First-principles data

With r²SCAN on HSE06 geometries, we obtain for a substitutional molybdenum impurity at the aluminum site (Mo_Al) in α-aluminum oxide (R3̄c) (charge -1, spin 1, about C3 symmetry, nucleus: Al with 6 O at 1.80 to 1.99 Å, 3.49 Å from the atom with the most spin, mean of 3 alike) (remark: the isotropic part lacks core polarization) an isotropic ²⁷Al HFCC of 9.11 MHz and an axial part b of the aluminum-27 hyperfine interaction (A∥ = A_iso + 2b) of 0.75 MHz.